r2SCAN run on Sr4Cu3Mn2O4S4 (Ibam) finished: net spin moment = 0.00 Bohr magnetons per atom
r2SCAN with spin–orbit coupling run on ordered Mg0.2Zn0.8O (P3m1), electrons finished: 600 K Seebeck coefficient when doped to 1e+18 carriers per cubic centimeter = -408 uV/K, 600 K Seebeck coefficient when doped to 1e+19 carriers per cubic centimeter = -216 uV/K, 600 K Seebeck coefficient when doped to 1e+20 carriers per cubic centimeter = -57 uV/K
r2SCAN+U run on SrFeRuO6 (P312), at 300 K finished: 50% thermal conductivity accumulation frequency at 100 nm grain size = 85 cm⁻¹, 90% thermal conductivity accumulation frequency at 100 nm grain size = 271 cm⁻¹
r2SCAN+rVV10 run on CaBiSe2F (P4/nmm) finished: maximum phonon wavenumber = 405 cm⁻¹, zone-center wavenumber νLO of the highest longitudinal mode = 405 cm⁻¹, mean phonon frequency = 148 cm⁻¹, Debye temperature from the mean lattice vibrational frequency = 284 K, max. phononic bandgap width = 0 cm⁻¹, ZPVE = 27.5 meV/atom
r2SCAN run on NaBiO2 (C2/c) finished: average frequency weighted by the Na partial VDOS = 170 cm⁻¹, average frequency weighted by the Bi partial VDOS = 108 cm⁻¹, average frequency weighted by the O partial VDOS = 337 cm⁻¹
r2SCAN+rVV10 run on LaYS3 (Pnma) finished: r.m.s. amplitude of vibration of sulfur parallel to the a axis at 298 K = 0.100 Å, b-axis RMS displacement of S at 298 K = 0.123 Å, root-mean-square displacement of sulfur along the c axis at 298 K = 0.110 Å
r2SCAN run on Al6C3N2 (R-3m) finished: one-dimensional rms displacement of Al atoms at 298 K = 0.061 Å, one-dimensional rms displacement of C atoms at 298 K = 0.061 Å, one-dimensional rms displacement of N atoms at 298 K = 0.063 Å
r2SCAN+U run on CaNi2O4 (P2/c) (remark: without LO-TO splitting) finished: maximum zone-center phonon frequency (no LO-TO splitting) = 667 cm⁻¹
r2SCAN run on Y3Mg3CuZn2 (P-62m) finished: root mean square electron velocity on the Fermi surface = 0.38 ×10⁶ m/s, logarithmic average phonon frequency ω_log = 13 meV, λ-weighted rms phonon frequency √⟨ω²⟩ = 15 meV, electron-phonon coupling constant λ times mean square phonon energy = 110 meV², energy below which phonons contribute 50% of the EPC constant λ = 13 meV, ħω_max = 34 meV
r2SCAN run on copper chromium disulfide (R3m), at 300 K finished: percentage ratio of third-order to harmonic forces under classical thermal sampling = 20, four-phonon percentage of the total scattering rate of heat-carrying phonons = 20, percentage of lattice thermal conductivity from wave-like tunnelling = 7
r2SCAN run on ZrNi4Sn (F-43m) finished: wavenumber shift per unit pressure of the highest-lying mode = 4.2 cm-1/GPa, mode Grüneisen parameter γ of the highest optical phonon = 2.19, minimum mode Grüneisen parameter for frequencies at or above 50 cm-1 = 1.5, B = 180 GPa
r2SCAN run on Sc3IrO6 (R-3), at 600 K finished: single-grain lattice thermal conductivity κl (a axis, 100 nm grain) = 4.3 W m-1 K-1, single-grain lattice thermal conductivity κl (b axis, 100 nm grain) = 4.3 W m-1 K-1, intragrain lattice thermal conductivity along c for a grain size of 100 nm = 3.9 W m-1 K-1
r2SCAN run on ordered Cd0.2Zn0.8Se (I-4m2), at 300 K finished: κL along a = 8.6 W m-1 K-1, phonon thermal conductivity along b = 8.6 W m-1 K-1, lattice thermal conductivity along the c axis = 5.3 W m-1 K-1
r2SCAN run on clinopyroxene CaZnGe2O6 (C2/c) finished: wavenumber of the highest-lying longitudinal polar phonon = 872 cm⁻¹
HSE06 with spin–orbit coupling run on LiBa2AlS4 (P21/m), holes finished: 900 K Seebeck coefficient when doped to 1e+18 carriers per cubic centimeter = 702 uV/K, 900 K Seebeck coefficient when doped to 1e+19 carriers per cubic centimeter = 504 uV/K, 900 K Seebeck coefficient when doped to 1e+20 carriers per cubic centimeter = 308 uV/K, 900 K Seebeck coefficient when doped to 1e+21 carriers per cubic centimeter = 131 uV/K
HSE06 run on Bi2ZrO5 (Pnma) finished: ε∞ = 6.28, RI = 2.51, birefringence magnitude = 0.174, optical reflectivity at photon energies below Eg = 0.185, electronic contribution to the polarizability = 16.3 Å³ per formula unit